DFT results

Task: estimate the r2SCAN meta-GGA result for tetragonal HfPd3In2 (space group P4/mmm).
Answer: ΔHf -0.64 eV per atom

Task: estimate the r2SCAN meta-GGA result for tetragonal Er2MgIr3 (space group P4/mmm).
Answer: ΔHf -0.78 eV per atom